DFT results

Task: estimate the PBEsol ΔSCF on r²SCAN+rVV10 geometries result for a surface Ti atom (bonded to 6 O; 1.5 Å below the adsorbate-free surface's top heavy atom) beside the adsorbed product of the step O-H* + Ti(OMe)4 → O-Ti(OMe)3* + MeOH on hydroxylated anatase TiO2(001) at a terminal OH coverage of 4.7 nm⁻² (θ = 0.78 nm⁻²) (remark: its lab check passed, but had no case like this; the real surface's full reconstruction is left out; the product may have lower forms; less sure, as electrons probably drifted into a level that the hole pulls down; less sure for a transition metal in a compound).
Answer: Ti 2p3/2 core-level shift with respect to the substrate line 0.03 eV

Task: estimate the PBEsol ΔSCF on r²SCAN+rVV10 geometries result for a surface Ti atom (bonded to 8 Si, and to C and Co of the adsorbate; 0.1 Å below the adsorbate-free surface's top heavy atom) beside reacted Co(CO)3(NO) (split into C3CoO3 (on Si and Ti), N (on Si and Ti) and O (on Si and Ti)) on bare C54-TiSi2(001) (coverage 0.64 per nm²) (remark: its lab check passed, but had no case like this; the thin slab distorts; the surface is metastable, as it has a lower form; other products may be lower).
Answer: Ti 2p3/2 core-level shift with respect to the substrate line 0.50 eV